* Cu2HfSe3 [C2/m]: DFT-PBEsol bulk elastic modulus 56 GPa
* Ti8Ni2CuAg [I4/mmm]: DFT-PBEsol bulk elastic modulus 142 GPa
* In2Ga2S3Se [Cm]: PET-MAD-S 1.6+D3(BJ) (machine-learned potential) bulk elastic modulus 34 GPa
* Au5CuNi3 [Fmm2]: EAM (force field) bulk elastic modulus 143 GPa
* Ca4In3 [R-3]: PET-OMat-S (machine-learned potential) bulk elastic modulus 31 GPa
* Ti2InAl [P4/mmm]: DFT-PBEsol bulk elastic modulus 114 GPa
* Ti5Au2Al [I4/mmm]: EAM (force field) bulk elastic modulus 100 GPa
* Ta2ReMn [Pmma]: DFT-PBEsol bulk elastic modulus 278 GPa
* Ba2Y2TeSe3H2 [Fmmm]: PET-OMAD-S (machine-learned potential) bulk elastic modulus 45 GPa
* YScCu2 [P4/mmm]: DFT-PBEsol bulk elastic modulus 87 GPa
* SrMgPdGe2 [I-4m2]: MACE-MPA-0 (machine-learned potential) bulk elastic modulus 60 GPa
* AuCu2Zn [I-4m2]: DFT-PBEsol bulk elastic modulus 156 GPa